Simulation summary

K3Ca2Ni4Fe2O16 (space group #164) by DFT (r2SCAN) => crystal density 3.69 g/cm^3, energy above the lowest-energy combination of other phases 57 meV/atom, atomization energy per atom 4.54 eV per atom, N(EF) 0.22 per eV per atom
Hf2IrCu (space group #225) by DFT (r2SCAN) => theoretical electronic band gap 0.00 eV